r2SCAN+U+rVV10 gives CrBiCsCl6 [C2] a μ0M of 0.15 T. r2SCAN meta-GGA gives Pa2RhLi3Se6 [C2/m] a μ0M of 0.091 T and a spin polarization at the Fermi level of 100 %. r2SCAN meta-GGA gives Pu3Sr5O12 [P-62m] a μ0M of 0.37 T and a spin polarization at the Fermi level of 100 %. r2SCAN+U predicts that Cr2CoLi2O6 [C2/m] has a μ0M of 0.57 T and a spin polarization at the Fermi level of 100 %. r2SCAN meta-GGA gives Ti5Sb3Se [P6_3/mcm] a μ0M of 0.025 T and a spin polarization at the Fermi level of -10 %. r2SCAN+U predicts that Mn2MgNa2O6 [C2/m] has a μ0M of 0.59 T. r2SCAN+U predicts that FeMnMgO4 [P4_122] has a μ0M of 0.15 T. r2SCAN+U gives VNa2OF4 [C2/c] a μ0M of 0.11 T. r2SCAN+rVV10 gives PuICl [C2/m] a μ0M of 0.71 T and a spin polarization at the Fermi level of 100 %. r2SCAN+U gives CoNb3(PO4)6 [P1] a μ0M of 0.098 T. r2SCAN meta-GGA predicts that TiVFe4 [F-43m] has a μ0M of 0.84 T and a spin polarization at the Fermi level of -38 %. r2SCAN meta-GGA gives AgCuIrF6 [P42nm] a μ0M of 0.096 T and a spin polarization at the Fermi level of -100 %. r2SCAN+U predicts that Cu2Mn3SnP6O24 [P1] has a μ0M of 0.081 T. r2SCAN+U predicts that InTaVO6 [C2/c] has a μ0M of 0.11 T. r2SCAN meta-GGA predicts that NpBa3NaO6 [R-3c] has a μ0M of 0.12 T. r2SCAN+rVV10 gives UCuRbSe4 [P2_1/m] a μ0M of 0.096 T and a spin polarization at the Fermi level of 52 %.